First-principles data

1. aqueous-phase [Cu(NH$_{2}$OH)$_{3}$]+, trigonal planar, singlet, ligand bound by 3 amine N, protonated at O on N ×3; ligand, in any protonation state: hydroxylamine: ωB97M-V/SMD//B3LYP-D4 with no outer waters lowest Wiberg bond order from Cu to the ligand's amine N 0.15, highest Wiberg bond order from Cu to the ligand's amine N 0.21